Calculated properties

beta-Si3N4 (P63/m), B on Si's site next to Mg on Si's site, charge -2, spin 1/2, about Cs symmetry, nucleus: N with 3 Si at 1.72 to 1.76 Å, 2.87 Å from the atom with the most spin, mean of 2 alike by HSE06 hybrid DFT -> ¹⁴N Fermi contact hyperfine constant 3.60 MHz, ¹⁴N anisotropic hyperfine constant b (A∥ = a + 2b) 2.86 MHz, quadrupolar coupling constant C$_Q$ for nitrogen-14 -1.87 MHz, quadrupole asymmetry parameter 0.02, site spin magnetisation (Voronoi-cell integration) 0.047 electrons, integrated s spin density inside the atomic PAW sphere 0.002 electrons